When the Al(CH₃)₃F* → Al(CH₃)₃* + F* step on Al-terminated D0₂₃-ZrAl₃(110) is calculated with rev-vdW-DF2 (remark: this method missed its lab check), the Ea from the adsorbed reactant is 1.01 eV. We ran r2SCAN on r2SCAN+rVV10 geometries on a surface Ti atom (bonded to 4 O, and to 2 F of the adsorbate; 1.2 Å below the adsorbate-free surface's top heavy atom; Ti-O 1.82 to 2.00 Å, Ti-adsorbate F 1.87 to 2.13 Å) beside reacted MoF6 (split into F4MoO (with O from the slab, on O and Ti) and 2 × F (on Ti)) on bare (110)-oriented surface of rutile-structured TiO₂ (surface coverage 0.87 nm⁻²) (remark: other products may be lower; less sure, as electrons probably drifted into a level that the hole pulls down) and found that its atoms-in-molecules (AIM) charge on Ti with the core vacancy present and its charge counted is 2.15 e. When the reaction [Hf(OH)₆]²⁻ + C₄H₆O₅ ⇌ [Hf(C₄H₃O₅)(OH)₃]²⁻ + 3 H₂O in aqueous solution (ligand, in any protonation state: L-malate) is calculated with ωB97M-V/SMD//B3LYP-D4 with 12 explicit outer waters plus a DLPNO-CCSD(T) correction found without them (remark: not checked against measurements, and ωB97M-V/SMD's mean absolute error on binding constants is 2.5 log units; a structure keeps a stray imaginary mode), the log10 equilibrium constant (25 °C) is 14.8. When an O atom (bonded to 2 Ga and 1 Zn; 2.68 Å from the defect) at an O vacancy holding two H (charge +2; as one H on metal and a hydroxyl; the missing O was bonded to 2 Ga and 2 Zn; nearest metals Zn at 1.5 Å, Ga at 1.9 Å, Zn at 2.2 Å, Ga at 2.3 Å and Ga at 3.3 Å) in a-InGaZnO (In:Ga:Zn = 1:3:2) is calculated with HSE06 on r2SCAN geometries (remark: such values missed their lab check; a learned potential made the glass), the oxygen-17 quadrupolar coupling C_Q is 3.14 MHz. We ran r2SCAN+rVV10 on the reaction Nb-O + HF → Nb-F + H-O of one molecule with one Nb-O bond in amorphous-phase Nb₂O₅ (local geometry of one site selected for a low transition state: Nb–O 1.79 Å, Nb–O–Nb 144°, 6 O nearest neighbours at the attacked Nb, 2 Nb at the leaving O) (remark: this method missed its lab check on reaction energies; a learned potential made the glass; other bonds change too; the search is unsure in glasses with a metal; the molecule falls apart with no barrier; the attacked bond doesn't fully break) and found that its ΔrE relative to the infinitely separated molecule and glass, negative if exoergic is -1.00 eV. We ran r²SCAN on a Ga atom (bonded to 4 O; 3.88 Å from the defect) at an O vacancy (charge +2; the missing O was bonded to 2 Ga and 1 Zn; nearest metals Zn at 1.7 Å, Ga at 2.2 Å, Ga at 2.6 Å, Ga at 3.1 Å and Zn at 3.1 Å) in amorphous oxide of Ga and Zn in the atomic ratio 2:1 (remark: such values missed their lab check; a learned potential made the glass; includes a lasting rearrangement of the glass) and found that its ⁷¹Ga C_Q is -5.1 MHz and its quadrupolar asymmetry is 0.79. When vacancy-assisted vanadium migration in Ti₂AlN in P6₃/mmc (on the Al sublattice, in a pair with one Al vacancy) is calculated with PBEsol on r2SCAN geometries, the transition-state vanadium magnetic moment is 0.56 Bohr magnetons. When a C atom (in C5H5; bonded to H and 2 C; C-C 1.41 to 1.45 Å; one of 2 alike) of the adsorbed product of the step MgCp2 → Mg(C5H5)* + C5H5* on pristine p(2×2)-reconstructed Ge(100) with buckled dimers (surface coverage 0.78 nm⁻²) is calculated with PBEsol ΔSCF on r2SCAN+rVV10 geometries (remark: not checked against measurements; the product may have lower forms), the C 1s core-level shift with respect to C bound to H, 2 C and Mg in gas-phase magnesocene is -0.76 eV.